With r2SCAN, we obtain for V₂TaC [Cm, no. 8] a magnetization M of 0.00 μB per atom.
Calculations on MoBi₄Si₅O₁₈ [Pm, no. 6] with HSE06 (remark: the magnetic order is undecided) yield a magnetization M of 0.00 μB per atom.